Computed values

compound, space group, functional, result
CoNiTe4, C2/m, r2SCAN meta-GGA, calculated band gap 0.00 eV
W3FeS4, P-1, MACE-MPA-0 (machine-learned potential), bulk modulus 106 GPa